Computed values

| crystal | symmetry | case | functional | result |
|---|---|---|---|---|
| NbO | Pm-3m | +3% (110) biaxial strain, out-of-plane dimension fixed | HSEsol+SOC | D(E) averaged from about 0.2 eV below to about 0.2 eV above E_F 0.246 states/eV per atom; energy relative to the unstrained structure 42.06 meV/atom; half-trace of the in-plane stress tensor (compression negative) 17.43 GPa |
| TiV2N | P4/nmm | - | SCAN | D(E) averaged from about 0.2 eV below to about 0.2 eV above E_F 0.749 states/eV per atom |
| Ca2LaSc | P4mm | - | r2SCAN+D3(BJ) | D(E) averaged from about 0.2 eV below to about 0.2 eV above E_F 1.048 states/eV per atom |
| PtPdIn | C2/m | shear strain of +5.4% between the [010] and [001] directions | DFT (PBEsol) | D(E) averaged from about 0.2 eV below to about 0.2 eV above E_F 0.339 states/eV per atom; energy relative to the unstrained structure 9.993 meV/atom; shear stress 3.678 GPa |
| CaIn2Sn2 | P-3m1 | constrained to the CaIn2Ge2 lattice | optB88-vdW | D(E) averaged from about 0.2 eV below to about 0.2 eV above E_F 0.193 states/eV per atom |
| Ca2IrRhN2 | Pmmm | constrained to the Sr2IrRhN2 lattice | rMS-RPBEl | D(E) averaged from about 0.2 eV below to about 0.2 eV above E_F 0.351 states/eV per atom |
| LaPtGe2Sn | I4mm | - | r2SCAN+rVV10 | D(E) averaged from about 0.2 eV below to about 0.2 eV above E_F 0.266 states/eV per atom |
| InAlAsSb | Pmmn | - | r2SCAN-L | D(E) averaged from about 0.2 eV below to about 0.2 eV above E_F 0.359 states/eV per atom |